formula	space group	case	measured	functional	remark	result
BiSc3Te2	Immm	-	-	r²SCAN+rVV10	100% if the elements aren't told apart	dominant facet family's share of the equilibrium crystal shape (ECS) area 67 %
pyrochlore Bi2Sn2O7	Fd-3m	(110) surface plane	-	band alignment (HSE06, as a correction to r²SCAN+rVV10)	the crystal distorts in a learned potential	height of the HSE06 conduction band edge above the water reduction level at pH 7 0.99 eV; OER driving force of photogenerated holes at pH 7 from HSE06 1.62 eV; lower of the HER and OER driving forces at pH 7 for the most stable facet (HSE06) 0.99 eV
SnGeSe2	Pmc21	-	-	r²SCAN+rVV10	-	formation energy E_f of the most favorable swap defect between two different elements -0.03 eV
TmAgS2	I41md	-	-	a fit to the RPA's screening (on r²SCAN's bands)	-	inverse screening length μ 1.31 Å⁻¹
Sr7MnZr8(BO3)16	R-3	-	-	r²SCAN0	-	theoretical bandgap energy 7.30 eV
Ta3Fe3AlSi5	Immm	(121) surface	-	DFT-r2SCAN	-	surface formation energy 2.35 J/m²
HfTeO5	P21/c	-	-	DFT-r2SCAN	-	elastic shear modulus 74 GPa; modulus of elasticity 186 GPa
InF3	R-3c	no spin	InF3 (R-3c): cohesive energy = 4.31 eV per atom (heats of formation); InF3 (hexagonal, R-3c): density = 4.39 g/cm³ (298 K)	DFT-r2SCAN	-	density 4.83 g/cm3; cohesive energy E_c 4.04 eV per atom
Cs2GeSe4	C2/m	-	-	r²SCAN+rVV10	-	V/N 35.6 A^3/atom
spinel ZnIn2O4	Fd-3m	-	-	G0W0 with the Wannier-Mott model (from r²SCAN)	with the binding by the Wannier-Mott model	theoretical G0W0+BSE optical gap 3.12 eV; lowest direct exciton energy (G0W0+BSE) 3.16 eV
VAlB	Cmcm	-	-	DFT-r2SCAN	the magnetic order is undecided	maximum atomic magnetic moment μ_max 0.19 Bohr magnetons; saturation magnetization 0.08 T; absolute DOS spin polarization at E_F 26 %; energy change from FM to the most stable non-FM ordering 0.0 meV per magnetic atom
Zr2CuSi2	C2/m	-	-	r²SCAN+rVV10	-	bulk modulus B_0 156 GPa
KCu2NbSe4	Ama2	(010) surface plane	-	DFT-r2SCAN	-	surface formation energy 0.13 J/m²
La2Cu2Sn	P4/mbm	-	-	DFT-r2SCAN	-	bulk modulus B_0 63 GPa
UHfZr2C4	R3m	(01-18) surface plane	-	DFT-r2SCAN	-	ΔE_H* (r2SCAN) -0.68 eV
HfTa3C4	Cmmm	-	-	DFT-r2SCAN	-	surface energy for the energetically favored orientation and termination 1.77 J/m²; work function ϕ of the energetically favoured termination of the easiest-to-form crystal face 3.19 eV